Simulation summary

compound, case, functional, remark, result
amorphous InGaZnO4 generated with a cooling rate of 3 K/ps, "O atom (bonded to 1 In, 2 Ga and 1 Zn; to 1 In, 1 Ga and 1 Zn without the defect; 3.26 Å from the defect) at interstitial H (charge -1; as a hydroxyl; nearest metals Ga at 2.4 Å, In at 2.7 Å, Ga at 2.7 Å, In at 2.9 Å and Ga at 3.2 Å)", r²SCAN, "such values missed their lab check; a learned potential made the glass; it may ionize in a larger cell; metals trap two of the electrons, and in HSE06 such forms are almost never as stable as charge +1", NQCC C_Q for ¹⁷O -3.66 MHz; asymmetry parameter η of the electric field gradient tensor 0.68
amorphous 5:1:3 indium-gallium-zinc oxide, "O atom (bonded to 1 Ga and 2 Zn; 3.74 Å from the defect) at interstitial H (charge -1; as a hydroxyl; nearest metals Zn at 2.4 Å, Ga at 2.5 Å, In at 2.6 Å, In at 2.7 Å and In at 2.8 Å)", LAK on r2SCAN geometries, "such values missed their lab check; a learned potential made the glass; metals trap two of the electrons, and in HSE06 such forms are almost never as stable as charge +1", NQCC C_Q for ¹⁷O 4.97 MHz
amorphous 2:1:1 indium-gallium-zinc oxide, "O atom (neighbours In at 2.05 Å (which has 5 O), In at 2.09 Å (6 O), In at 2.29 Å (4 O); 2.26 Å from the defect) at an O vacancy holding one H (charge -1; as H on metal; the missing O was bonded to 3 In and 1 Zn; nearest metals Ga at 1.6 Å, In at 1.7 Å, In at 2.4 Å, Zn at 3.0 Å and In at 3.6 Å)", HSE06 on r2SCAN geometries, "such values missed their lab check; a learned potential made the glass; metals trap two of the electrons, and in HSE06 such forms are almost never as stable as charge +1", NQCC C_Q for ¹⁷O 5.92 MHz; asymmetry parameter η of the electric field gradient tensor 0.62
amorphous 3:1:1 indium-gallium-zinc oxide, "O atom (bonded to 2 In, 1 Ga and 1 Zn at 1.88 to 2.28 Å) (the lower in coupling of 2 such), defect-free, quenched sample 2", LAK on r2SCAN geometries, such values missed their lab check; a learned potential made the glass, NQCC C_Q for ¹⁷O -2.74 MHz
amorphous 2:2:1 indium-gallium-zinc oxide, "O atom (bonded to 4 In at 2.14 to 2.38 Å), defect-free, quenched sample 4", r2SCAN with semicore states, such values missed their lab check; a learned potential made the glass, NQCC C_Q for ¹⁷O 1.58 MHz
amorphous indium-gallium oxide (1:1 In:Ga), "O atom (bonded to 3 In and 1 Ga; 3.12 Å from the defect) at interstitial H (charge -1; as a hydroxyl; nearest metals In at 2.4 Å, In at 2.5 Å, Ga at 2.8 Å, In at 2.9 Å and In at 3.0 Å)", LAK on r2SCAN geometries, "such values missed their lab check; a learned potential made the glass; it may ionize in a larger cell; metals trap two of the electrons, and in HSE06 such forms are almost never as stable as charge +1; includes a lasting rearrangement of the glass", NQCC C_Q for ¹⁷O 2.11 MHz
amorphous In-Ga-Zn oxide (In:Ga:Zn = 3:1:2), "O atom (bonded to 1 In and 2 Zn at 1.90 to 2.16 Å), defect-free, quenched sample 4", HSE06 on r2SCAN geometries, such values missed their lab check; a learned potential made the glass, NQCC C_Q for ¹⁷O 3.18 MHz
amorphous 1:3:2 indium-gallium-zinc oxide, "O atom (bonded to 1 In, 2 Ga and 1 Zn; 3.31 Å from the defect) at an O vacancy holding one H (charge -1; as H on metal; the missing O was bonded to 2 Ga and 1 Zn; nearest metals Zn at 1.2 Å, Ga at 1.8 Å, Ga at 2.2 Å, Zn at 3.1 Å and Zn at 3.6 Å)", r²SCAN, "such values missed their lab check; a learned potential made the glass; metals trap two of the electrons, and in HSE06 such forms are almost never as stable as charge +1; includes a lasting rearrangement of the glass", NQCC C_Q for ¹⁷O 2.85 MHz; asymmetry parameter η of the electric field gradient tensor 0.75
glassy Ga2O3, "O atom (of a hydroxyl; neighbours Ga at 1.84 Å (which has 4 O), Ga at 2.10 Å (5 O); H at 1.003 Å; 1.0 Å from the defect) at interstitial H (charge -1; as a hydroxyl; nearest metals Ga at 2.5 Å, Ga at 2.5 Å, Ga at 2.8 Å, Ga at 3.0 Å and Ga at 3.0 Å)", LAK on r2SCAN geometries, "such values missed their lab check; a learned potential made the glass; metals trap two of the electrons, and in HSE06 such forms are almost never as stable as charge +1; includes a lasting rearrangement of the glass", NQCC C_Q for ¹⁷O 6.16 MHz; asymmetry parameter η of the electric field gradient tensor 0.63
amorphous 5:1:6 indium-gallium-zinc oxide, "O atom (bonded to 1 In and 3 Zn; 3.18 Å from the defect) at an O vacancy holding one H (charge -1; as H on metal; the missing O was bonded to 3 In; nearest metals In at 1.9 Å, In at 2.2 Å, In at 2.4 Å, In at 2.5 Å and Ga at 3.6 Å)", HSE06 on r2SCAN geometries, "such values missed their lab check; a learned potential made the glass; it may ionize in a larger cell; metals trap two of the electrons, and in HSE06 such forms are almost never as stable as charge +1; includes a lasting rearrangement of the glass", NQCC C_Q for ¹⁷O -1.19 MHz
amorphous In-Ga-Zn oxide (In:Ga:Zn = 1:3:6), "O atom (bonded to 2 Ga and 1 Zn; 3.16 Å from the defect) at an O vacancy holding two H (charge 0; as two H on metals; the missing O was bonded to 1 In, 1 Ga and 1 Zn; nearest metals Ga at 2.2 Å, Zn at 2.2 Å, In at 2.3 Å, Zn at 3.3 Å and Zn at 3.5 Å)", r²SCAN, such values missed their lab check; a learned potential made the glass, NQCC C_Q for ¹⁷O 4.87 MHz; asymmetry parameter η of the electric field gradient tensor 0.54
amorphous 4:2:3 indium-gallium-zinc oxide, "O atom (bonded to 2 In and 1 Ga; 2.52 Å from the defect) at an O vacancy holding one H (charge +1; as H on metal; the missing O was bonded to 2 In and 1 Ga; nearest metals Ga at 1.6 Å, In at 2.1 Å, In at 2.9 Å, In at 3.1 Å and Ga at 3.2 Å)", r²SCAN, such values missed their lab check; a learned potential made the glass, NQCC C_Q for ¹⁷O 4.54 MHz; asymmetry parameter η of the electric field gradient tensor 0.41
amorphous gallium-zinc oxide (1:2 Ga:Zn), "O atom (bonded to 1 Ga and 3 Zn; 3.12 Å from the defect) at an O vacancy (charge +2; the missing O was bonded to 2 Ga and 2 Zn; nearest metals Zn at 1.6 Å, Zn at 2.1 Å, Ga at 2.4 Å, Ga at 2.9 Å and Zn at 3.1 Å)", r²SCAN, such values missed their lab check; a learned potential made the glass; includes a lasting rearrangement of the glass, NQCC C_Q for ¹⁷O -2.76 MHz; asymmetry parameter η of the electric field gradient tensor 0.03